- Cd2Mg3Se6Zn (P1), P1-type order, 50% pairs of dissimilar atoms: PBEsol E_f -0.9 eV/atom
- Ru3TaTi2 (Cmmm): PET-OMAD-S (machine-learned potential) E_f -0.6 eV/atom
- FeNiReTi (P4mm): MACE-MPA-0 (machine-learned potential) E_f 0.0 eV/atom
- PdPtSi2 (Pmn21): PBE (remark: doubtful: it includes the strain energy of another functional's geometry) E_f -0.6 eV/atom
- ordered Sn0.5Ge2.5N4 (R-3m): LDA E_f -0.2 eV/atom
- ordered GeS0.25Se0.75 (Pm): PBE (remark: doubtful: it includes the strain energy of another functional's geometry) E_f -0.2 eV/atom
- CoHfO3 (R-3): r²SCAN (remark: doubtful: it includes the strain energy of another functional's geometry) E_f -2.6 eV/atom
- ordered Ba0.5Sr0.5F2 (P4/mmm): PBEsol E_f -3.9 eV/atom
- Cd6S7Zn (Cm): PBEsol E_f -0.6 eV/atom
- AgAs2AuMn2 (P-4m2): SevenNet-l3i5 (machine-learned potential) E_f 0.1 eV/atom
- V2WMoTe8 (Pmm2): rev-vdW-DF2 E_f -0.2 eV/atom
- PtNiGeSi (Pmn21): PBEsol E_f -0.5 eV/atom
- BaNCTeCl (P21/m): SevenNet-l3i5 (machine-learned potential) E_f -1.0 eV/atom
- Li5OSb (F-43m): MACE-MPA-0 (machine-learned potential) E_f -0.9 eV/atom
- HfRu5 (F-43m): SevenNet-0 (machine-learned potential) E_f 0.0 eV/atom
- AsCeP (P4/nmm): PBE+D3 (remark: doubtful: it includes the strain energy of another functional's geometry) E_f -1.1 eV/atom